Computed values

When a free-standing (0001) film of 7 cation layers cut from wurtzite (P63mc) ZnO (2×2 cell, with 2 × (OH⁻ added on the positive face and H⁺ added on the negative face), doped with 1 Be for Zn per 36 Å² cell, dopants in the outermost cation layer at the polarization's negative face) is calculated with one-shot HSE06 on r2SCAN+rVV10 orbitals and geometries (remark: not checked against measurements), the solution energy (taking up wurtzite BeO and giving off wurtzite ZnO) is 0.364 eV per Be.